DFT results

Within DFT-LDA, CaCdZnTe2Se [C2] is found to have a formation energy per atom of -0.8 eV per atom.